| crystal | case | functional | remark | E_act (adsorbed reactants → TS) [eV] | E_TS (relative to separated reactants) [eV] | back-reaction barrier [eV] | overall energy barrier (largest rise from any state to a later one) [eV] |
|---|---|---|---|---|---|---|---|
| amorphous Si3N4 with F and NH surface densities of 4.3 and 4.3 nm⁻², respectively | etch step H(g) → H (on the site's neighbour N), with the surface's Si-N parted (the first reaction of H• near the Si-N back bond of (*N)2SiF2; once the site has reacted with 1 HF), near the site: one N that starts bonded to Si at 1.72, Si at 1.74 and Si at 1.77 Å, 1.16 nm² cell | r²SCAN+rVV10 | this method missed its lab check on barriers; another bond may react more easily; its edge-sharing tetrahedra may be unusually reactive; one patch of a glass that a learned potential made; one site of one small amorphous model; semilocal DFT tends to lower or remove radicals' barriers; the surface is metastable, as it has a lower form | 0.54 | 0.43 | 0.70 | 0.54 |